First-principles data

HCHO adsorbed on silicon (100)-(2×1) with one OH and one H on every dimer, the OH groups lined up on the same side of the row, molecularly adsorbed at 0.85 per nm² by r2SCAN+rVV10 (remark: at best metastable, as a reacted form is lower in r2SCAN+rVV10) => shortest hydrogen bond (O-H···O, from the surface's H to the acceptor) 1.70 Å, largest change in C-O bond length on adsorption 0.010 Å, largest change in C-H bond length on adsorption -0.008 Å
one chlorine atom introduced into the amorphous WSi2 structure, zero-point energy omitted, average of the model structures by PBEsol on rescaled r2SCAN geometries (remark: not checked against measurements; the glass itself settled at a site, which makes this unsure; a site's energy may be too low, if the glass itself settled; a most stable site has a host atom moved to another place, and a lower one may have been missed; a learned potential made the glass) => solution energy at the most stable site (per atom, from Cl2 gas) 0.56 eV
gas-phase dissociative electron attachment e⁻ + Ru(allyl)Cl(CO)3 → Ru(allyl)(CO)3⁻ + Cl by r2SCAN-D4//ωB97X-D3(BJ) (remark: not checked against measurements) => thermochemical threshold energy at 0 K 1.30 eV
dissociation of TaCl2* into TaCl* and Cl* on N-terminated ε-TaN(10-11) by RPBE//rev-vdW-DF2 => activation barrier from the adsorbed reactant 0.28 eV
strontium-doped Hf0.5Zr0.5O2 in the polar Pca2_1 phase, Sr on 6.25% of cation sites with compensating V_O on 3.12% of O sites, (001) layer strained biaxially by 0%, random alloy modelled by a single Hf15Zr15Sr2O62 SQS, no domain walls, long axis as 1 and polarization direction as 3, fluorite taken as the nonpolar reference by PBEsol (remark: not checked against measurements) => elastic constant C11 340 GPa, elastic constant C22 337 GPa, elastic constant C33 342 GPa, elastic constant C23 115 GPa, elastic constant C13 111 GPa, elastic constant C12 135 GPa
gas-phase reaction Ru(iPr-amd)3 + H2O → Ru(OH)(iPr-amd)2 + HiPr-amd, iPr-amd: N,N'-diisopropylacetamidinato by ωB97M-V//PBE0-D3(BJ) (remark: not checked against measurements) => reaction enthalpy at 298 K 105.2 kJ/mol, Gibbs energy of reaction at 298 K and 1 bar 77 kJ/mol, Gibbs energy of reaction at 500 K and 1 bar 59 kJ/mol, Gibbs energy of reaction at 700 K and 1 bar 42 kJ/mol
the gas-phase dissociation Si2H4⁻ → Si2H3 + H⁻, parent molecule: disilene by ωB97M-V//ωB97X-D3(BJ) (remark: not checked against measurements) => dissociation energy at 0 K 3.71 eV
pristine W(110), trichloro(cyclopentadienyl)hafnium adsorbed on a full inhibitor layer of bis(dimethylamino)dimethylsilane (bound by SiMe2(NMe2)2 → SiC4H12N* + C2H6N*; 1.3 per nm²), less one molecule per cell,, 1.48 nm² supercell by transition-state theory on r2SCAN+rVV10 (remark: not checked against measurements; the inhibitors move aside, over an unknown barrier; with estimated vibrations) => Arrhenius activation energy of molecular desorption (250 °C) 2.25 eV, log10 of the prefactor of molecular desorption in s⁻¹ (250 °C) 18.7, log10 of the rate constant of molecular desorption in s⁻¹ (150 °C) -8.2, log10 of the rate constant of molecular desorption in s⁻¹ (250 °C) -3.0, log10 of the rate constant of molecular desorption in s⁻¹ (350 °C) 0.4
amorphous In-Zn oxide (In:Zn = 2:1), In atom (bonded to 6 O at 2.16 to 2.37 Å), defect-free, quenched sample 1 by r2SCAN (remark: such values missed their lab check, which had only other elements; a learned potential made the glass) => quadrupole coupling C_Q of ¹¹⁵In 193 MHz, field-gradient asymmetry η 0.72
wurtzite ZnO with 75% Mg on the cation sublattice, zero stress, single Mg36Zn12O48 SQS, homogeneous polarization switching via the nonpolar h-BN-like phase by LDA (remark: not checked against measurements) => switching barrier 9.4 meV per formula unit, energy of the reversed state relative to the start, with the dopants left in place -0.2 meV per formula unit
monoclinic ordered In0.125Al0.875N (space group Cm), In-site Ge (Ge_In), ordered phase of the alloy by DD-RSH-CAM + a hydrogenic model with r2SCAN's band mass (remark: this method missed its lab check) => transition level above valence band (+1/0) 5.17 eV, transition level below conduction band (+1/0) 0.05 eV
melt-quenched amorphous InGaZnO4 (quench rate 3 K/ps), O atom (bonded to 1 In and 2 Ga; 3.75 Å from the defect) at an O vacancy (charge +2; the missing O was bonded to 1 Ga and 2 Zn; nearest metals Ga at 2.0 Å, Zn at 2.1 Å, Zn at 2.7 Å, Ga at 3.1 Å and Ga at 3.1 Å) by LAK on r2SCAN geometries (remark: such values missed their lab check; a learned potential made the glass; the structure isn't a minimum in HSE06; includes a lasting rearrangement of the glass) => quadrupole coupling C_Q of ¹⁷O 3.85 MHz
Si–O bond cleavage in SiH(OH)2–OSiH3 (HSQ cluster model) by H3PO4 in aqueous solution, associative pathway, 3 additional explicit waters, etchant concentration 1 mol/L by ωB97M-V/C-PCM//B3LYP-D4 (remark: this method missed its lab check) => Gibbs energy of the product complex relative to the separated reactants (25 °C) 28.2 kJ/mol
CH4 adsorbed on hydroxylated wurtzite ZnO(0001) with 5.6 bridging OH per nm², molecularly adsorbed at 0.92 per nm² by r2SCAN+rVV10 (remark: not checked against measurements; the slab has an unscreened polarization field) => adsorption energy (negative if bound) -0.24 eV
cubic Ge (space group Fd-3m), primary knock-on germanium atom, 4-fold coordinated by Ge, 144 atoms in the cell, 0 K, knock-on direction ≈3° from [100] and 52° from an outward bond vector, Ge atom 1.5 Å ahead and 1.9 Å off that line by r2SCAN molecular dynamics => farthest excursion of the struck atom (after a recoil of 17.2 eV) 6.13 Å
amorphous Ga-Zn-O with Ga:Zn = 1:5, Zn atom (bonded to 5 O; to 4 O without the defect; 2.55 Å from the defect) at interstitial H (charge -1; as a hydroxyl; nearest metals Zn at 2.2 Å, Ga at 2.3 Å, Zn at 2.5 Å, Zn at 2.6 Å and Zn at 2.7 Å) by LAK on r2SCAN geometries (remark: such values missed their lab check; a learned potential made the glass; metals trap two of the electrons, and in HSE06 such forms are almost never as stable as charge +1; includes a lasting rearrangement of the glass) => quadrupole coupling C_Q of ⁶⁷Zn 23.3 MHz
aqueous cleavage of the Si-N bond of Si(SiH3)(NH2)2-NHSiH3 (a cluster model of silicon-rich nitride) by F⁻, associative pathway, 3 additional explicit waters, etchant concentration 1 mol/L by PBE0-D3(BJ)/SMD//B3LYP-D4 (remark: this method missed its lab check) => Gibbs energy of the reactant complex relative to the separated reactants (25 °C) 20.0 kJ/mol, Gibbs energy of the first transition state relative to the separated reactants (Si-F forms, 25 °C) 59.5 kJ/mol, Gibbs energy of the first intermediate relative to the separated reactants (adduct, 25 °C) 36.6 kJ/mol, Gibbs energy of the second intermediate relative to the separated reactants (adduct, 25 °C) 65.3 kJ/mol, Gibbs energy of the product complex relative to the separated reactants (25 °C) 16.1 kJ/mol
bare GaN(10-10), ordered monolayer of the thiol C18H38S (R-SH → RS* + H*, R = octadecyl, H* on a surface anion), 4.06 molecules per nm², 2 per cell by rev-vdW-DF2 (remark: this kind of calculation missed its lab check; such tilts were far too large) => mean tilt of the tails from the surface normal 46 degrees
amorphous SiO2 with 4.1 F per nm², reaction F* + RuO4 → RuO4F* (bound by one of its O in the place of that F), 1.45 nm² cell by optB88-vdW//r2SCAN+rVV10 (remark: r2SCAN+rVV10 missed its lab check on barriers; one patch of a glass that a learned potential made; the saddle may be that of another motion; the slab has a lower form) => activation barrier (from the adsorbed state) 1.56 eV, transition-state energy (relative to the separated reactants) 0.96 eV
OH-terminated α-Al2O3(0001) with a bridging-OH coverage of 15.3 per nm², reaction O-H* + AlCl3 → O-AlCl2* + HCl (first ligand exchange), 1.37 nm² surface cell by transition-state theory on HSE06-D3(BJ)//r2SCAN+rVV10 (remark: r2SCAN+rVV10 missed its lab check on barriers; the products lie above the transition state) => log10 of the rate constant of crossing the barrier in s⁻¹ (from the adsorbed state, 100 °C) -0.7, log10 of the rate constant of crossing the barrier in s⁻¹ (from the adsorbed state, 200 °C) 2.2, log10 of the rate constant of crossing the barrier in s⁻¹ (from the adsorbed state, 300 °C) 4.2, log10 of the rate constant of crossing the barrier in s⁻¹ (from the adsorbed state, 400 °C) 5.5
atomic O adsorbed on TiN(111), with a full layer of O in the places of the next N, and H on one O in three, 1.08/nm² coverage by r2SCAN+rVV10 (remark: not checked against measurements; an idealized termination; a bond of the surface opens) => adsorption energy (negative if bound) -6.28 eV, adsorption energy (against half a free O2 molecule) -3.45 eV
S segregated to the Σ3(110) twist grain boundary of bcc Mo, one impurity atom per 0.84 nm² by r2SCAN (remark: not checked against measurements) => free-surface segregation energy from a substitutional site in bulk Mo (negative if bound) (solute at its most stable site on either fracture surface) -4.62 eV
polar dissociation of an isolated SeCl(SH) molecule to SeCl⁺ and SH⁻ by electron impact by PBE0-D3(BJ)//ωB97X-D3(BJ) (remark: not checked against measurements) => thermochemical threshold energy at 0 K 9.53 eV
a-InGaZnO (In:Ga:Zn = 5:1:6), Zn atom (with a share of the trapped electrons; neighbours O at 1.91, 2.00 and 2.04 Å; nearest metal In at 2.65 Å; 2.9 Å from the defect) at interstitial H (charge -1; as a hydroxyl; nearest metals Zn at 2.5 Å, In at 2.6 Å, In at 2.6 Å, Ga at 2.7 Å and Zn at 2.9 Å) by LAK on r2SCAN geometries (remark: such values missed their lab check; a learned potential made the glass; it may ionize in a larger cell; metals trap two of the electrons, and in HSE06 such forms are almost never as stable as charge +1) => quadrupole coupling C_Q of ⁶⁷Zn -17.0 MHz, field-gradient asymmetry η 0.32